Calculated properties

inverse perovskite Sr$_3$GeO (100) surface in Pnma, t$_{film}$ = 10.6 Å; HSE; average nearest-neighbour interatomic distance 2.636 Å; height difference between the highest and lowest nuclei in the film 9.723 Å; minimum nearest-neighbour distance 2.435 Å
YZrBi (100) surface in P4/nmm, t$_{film}$ = 4.3 Å; r²SCAN; average nearest-neighbour interatomic distance 3.083 Å; height difference between the highest and lowest nuclei in the film 2.587 Å; minimum nearest-neighbour distance 3.002 Å